DFT results

[DFT (LDA)] GeSb2Se4 [R-3m], -2.25% uniaxial strain along [0001]: strain-induced change in total energy = 2.093 meV atom⁻¹, σ (uniaxial, tension positive) = -1.248 GPa
[SevenNet-l3i5 (machine-learned potential)] ZnIn₂TiO₆ [R3, no. 146], [0001] axis strained uniaxially by -1.5%: strain-induced change in total energy = 0.444 meV atom⁻¹, σ (uniaxial, tension positive) = -0.699 GPa
[PET-MAD-S 1.6 (machine-learned potential)] BaYSe₂F [P4/mmm, no. 123], -1% biaxial strain parallel to (001): strain-induced change in total energy = 2.617 meV atom⁻¹, average in-plane stress (tensile positive) = -1.560 GPa
[PET-OMat-S (machine-learned potential)] In₂TeS [Pmn2₁, no. 31], uniaxial [001] strain of +2%, laterally clamped: strain-induced change in total energy = 3.059 meV atom⁻¹, σ (uniaxial, tension positive) = 1.510 GPa
[DFT (PBEsol)] chalcopyrite MgSiP2 [I-42d], +0.75% shear strain between [100] and [001]: strain-induced change in total energy = 0.180 meV atom⁻¹, shear stress σs = 0.372 GPa
[DFT (PBEsol)] α-elemental boron [R3̄m, no. 166], -2.4% biaxial strain parallel to (0001): strain-induced change in total energy = 15.83 meV atom⁻¹, average in-plane stress (tensile positive) = -15.56 GPa
[PET-MAD-S 1.6 (machine-learned potential)] FrLuSe₂ [R3̄m, no. 166], +1.6% biaxial strain parallel to (101̄0): strain-induced change in total energy = 3.886 meV atom⁻¹, average in-plane stress (tensile positive) = 1.151 GPa
[DFT (LDA)] 1T-SnSe2 [P-3m1], +1.5% uniaxial strain along [1-100]: strain-induced change in total energy = 1.504 meV atom⁻¹, σ (uniaxial, tension positive) = 1.256 GPa
[hybrid DFT (HSE06)] Ca₂N₂S [C2/c, no. 15], [010] axis strained uniaxially by -0.8%: strain-induced change in total energy = 0.180 meV atom⁻¹, σ (uniaxial, tension positive) = -0.391 GPa
[r2SCAN+D3(BJ)-ATM] Cs4Cu3Ag [Pmm2], +1% biaxial strain in the (001) plane: strain-induced change in total energy = 0.503 meV atom⁻¹, average in-plane stress (tensile positive) = 0.211 GPa
[r2SCAN+D3(BJ)-ATM] calcium trisulfide [Aea2, no. 41], -0.75% biaxial strain parallel to (001): strain-induced change in total energy = 0.581 meV atom⁻¹, average in-plane stress (tensile positive) = -0.570 GPa
[DFT (r2SCAN)] CsHF [C2/m, no. 12], [100] axis strained uniaxially by +0.75% (remark: doubtful): strain-induced change in total energy = 0.164 meV atom⁻¹, σ (uniaxial, tension positive) = 0.289 GPa
[PET-OMat-S (machine-learned potential)] MgZnO₂ [P4/nmm, no. 129], -2% biaxial strain parallel to (001): strain-induced change in total energy = 6.259 meV atom⁻¹, average in-plane stress (tensile positive) = -5.346 GPa
[Tersoff (force field)] carborundum [Imm2, no. 44], +1.6% biaxial strain parallel to (100): strain-induced change in total energy = 9.894 meV atom⁻¹, average in-plane stress (tensile positive) = 8.640 GPa
[vdW-DF2] KBrCl₂ [R3̄m, no. 166], [11̄00], [0001] shear strain component = +1.5% (remark: doubtful: it relaxed to a cell whose proportions differ from the given one's by over 8%): strain-induced change in total energy = -0.013 meV atom⁻¹, shear stress σs = -0.014 GPa
[DFT (r2SCAN)] L12 Pd3Sn [Pm-3m], +1.2% biaxial strain in the (001) plane: strain-induced change in total energy = 2.769 meV atom⁻¹, average in-plane stress (tensile positive) = 2.320 GPa